Computed values

* second transition state in the aqueous cleavage of the Si-H bond of Si(OH)2F-H by water, 3 further explicit waters, in pure water, associative path; at this point: Si-H breaks and H transfer: B3LYP-D4/C-PCM d(Si–H) for the bond to the leaving group 1.733 Å, magnitude of the imaginary vibrational frequency 594 cm-1
* second transition state in the aqueous oxidation of the Si-H bond of Si(GeH3)(OH)2-H (a cluster model of SiGe) by H2O2, 3 further explicit waters, etchant at 1 mol/L, multistep oxidation; at this point: H-O forms, Si-H breaks, O-O breaks and H transfer: B3LYP-D4/C-PCM d(Si–H) for the bond to the leaving group 1.589 Å, magnitude of the imaginary vibrational frequency 597 cm-1